Simulation summary

Crystal  Space group  System  Functional  Remark  Calculated lowest direct bandgap [eV]
NiS<sub>2</sub>  P2<sub>1</sub>/c, #14  2D sheet, 1 layer  HSE06  -  2.738
monoclinic F1 In1 O3 Se1  P21/m, no. 11  (010) surface plane, thickness t = 10.2 Å  TM  -  3.690
Rb<sub>4</sub>SSe  P4/mmm, #123  -  HISS  -  3.127
InGaSe<sub>2</sub>  P3m1, #156  -  r²SCAN+D3(BJ)  -  0.901
LiSrBi  Pnma, #62  (100) slab, 4.0 Å film  HSEsol  doubtful: the cells may differ in a second way, such as a distortion that only some of them made, so their differences needn't come from the stated change  1.327
SrSbS<sub>2</sub>I  P2<sub>1</sub>/m, #11  (010) slab, 10.5 Å film  HISS  -  3.046
BaIn2Te4  P4/nbm  (101) surface, 10.9 Å film  r²SCAN  -  1.374
monoclinic Al2 Ga1 In1 P2 Sb2  Cm, no. 8  (010) surface plane, thickness t = 8.3 Å  r²SCAN  -  1.362